In2Ti2O7 (C2/m), -3% biaxial strain in the (001) plane | hybrid DFT (HSE06) | longest distance from O to its first shell of neighbours 1.885 Å | strain normal to the (001) plane 3.352 %
Ca2MgPAs (Cmc21) | DFT (r2SCAN) | volume 24.5 Å³/atom
CuP3Si2 (Imm2) | LAK (remark: doubtful: it includes the strain energy of another functional's geometry) | formation energy -0.25 eV/atom
NaMnCl3 (R-3), +1.5% biaxial strain in the (11-20) plane | DFT (r2SCAN) | largest spin moment on one atom 4.574 μB | energy relative to the unstrained cell 1.514 meV/atom | mean in-plane stress, positive in tension 0.688 GPa
CMgN2 (R-3m) | RPA@r2SCAN | energy relative to the P63/mmc structure 6.35 meV/atom
potassium tin selenide (K2SnSe3) (P-1), (001)-plane biaxial strain: -1.5% | RS-DDH | calculated smallest direct gap 3.221 eV
intermetallic IrRu3 (Pmmm) | hybrid DFT (HSE06) | calculated band gap 0.00 eV
intermetallic WRh2Cu (Pmmm) | SOGGA11 | calculated band gap 0.00 eV
CSi3 (P63mc) | OFR2 | volume 14.8 Å³/atom
magnesium cadmium zinc oxide (MgCdZnO3) (P3m1), under uniaxial strain of +0.75% in the [1-100] direction | DD-r2SCANH | calculated band gap 2.30 eV
strontium aluminum niobium oxide (Sr2AlNbO6) (I4/m) | hybrid DFT (HSE06) | calculated smallest direct gap 4.570 eV
intermetallic NiAg8 (I4/mmm) | PET-OMat-S (machine-learned potential) | volume 17.0 Å³/atom